Simulation summary

low-density a-InGaZnO₄ model with ρ = 4.75 g·cm⁻³, O atom (neighbours Ga at 1.83 Å (which has 4 O), Ga at 1.84 Å (4 O), Zn at 2.03 Å (4 O)), pristine structure from quench run 2, 1 eV line broadening, absolute energy scale set by the measured peak of ZnO / r2SCAN with half a core hole (remark: not checked against measurements; a learned potential made the glass) / peak cross-section of the O K-edge absorption (the only peak): 1.29 Mb
Nb_2 cluster adsorbed on Cu(111), minimum-energy configuration found, non-reacted with the surface / PBEsol (remark: the same calculation in r2SCAN+rVV10 missed its lab check) / binding energy per atom against isolated adatoms (positive if bound): 1.52 eV / energy to detach one atom as an isolated adatom: 3.04 eV / energy per atom relative to the bulk metal: 2.24 eV
hydroxylated wurtzite ZnO(0001), with 5.6 bridging OH per nm², reaction O-ZnEt* + O3 → O-Zn(CH2CH2-OOOH)* (oxidant's insertion; following O-H* + ZnEt2 → O-ZnEt* + C2H6; the grafted Zn is bonded to one O and one OH of the surface), 1.08 nm² cell / transition-state theory on rev-vdW-DF2//r2SCAN+rVV10 (remark: not checked against measurements; a higher saddle may lie on the way; a spin crossing wasn't calculated; an electron probably moves on adsorption; its electronic state is in doubt; one determinant describes ozone poorly; the polar slab has an unscreened field; the surface has already gained unpaired spins) / log10 of the rate constant of crossing the barrier in s⁻¹ (from the adsorbed state, 100 °C): 3.5 / log10 of the rate constant of crossing the barrier in s⁻¹ (from the adsorbed state, 200 °C): 5.6 / log10 of the rate constant of crossing the barrier in s⁻¹ (from the adsorbed state, 300 °C): 6.9 / log10 of the rate constant of crossing the barrier in s⁻¹ (from the adsorbed state, 400 °C): 7.8
one P atom replacing one Al atom 1.1 Å under the Al-terminated (110) face of Al₃Ta / rev-vdW-DF2 / height of P above the clean surface's top atoms: -1.09 Å / displacement of P from the lattice site: 0.04 Å / distance from P to the nearest Ta: 2.59 Å / distance from P to the nearest Al: 2.78 Å / Bader charge of P: -1.36 e / largest displacement of a host atom: 0.14 Å
Si₄O₅N₂ on (001) silicon, Si atom (bonded to 1 H at 1.48 Å, 1 O at 1.76 Å and 2 Si at 2.30 to 2.39 Å; bonded to the added H; 1.8 Å into the Si from the interface) at interstitial H (charge +1; 0.9 Å into the Si from the interface) in a stack / PBEsol ΔSCF on HSE06 geometries (remark: atoms' shifts narrowly missed their lab check; one small model of the interface; the frozen core made Si's shifts 12% too large in test molecules) / core-level Si 2p binding-energy shift (relative to the same atom without the defect): 0.66 eV / initial-state part of the Si 2p shift (relative to the same atom without the defect): 0.54 eV / final-state (screening) part of the Si 2p shift (relative to the same atom without the defect): 0.12 eV
gaseous RuBr2(CO)3⁻, doublet, anion of: dibromotricarbonylruthenium / ωB97X-D3(BJ) / smallest C-Ru-C angle: 93 degrees / largest C-Ru-C angle: 96 degrees
Si,C-codoped wurtzite AlN with 4.17% of the cation sites occupied by Si and 4.17% of the anion sites by C, stress-free, Al₄₆Si₂C₂N₄₆ SQS supercell, one configuration / PBEsol (remark: not checked against measurements) / lattice constant a: 3.113 Å / lattice constant c: 4.984 Å
rutile tin dioxide, Al_Sn–F_O pair, most stable geometry for each charge state / DD-r2SCAN (remark: not checked against measurements) / lowest principal value of the elastic dipole (positive if it expands the crystal) (charge 0): -16.4 eV / middle principal value of the elastic dipole (positive if it expands the crystal) (charge 0): -13.6 eV / highest principal value of the elastic dipole (positive if it expands the crystal) (charge 0): -0.8 eV